Simulation summary

Compound; Symmetry; System; Functional; Surface energy σ [J m-2]
AuNb₃(110) surface; No. 123; 4.8-Å-thick slab; DFT-PBEsol; 2.1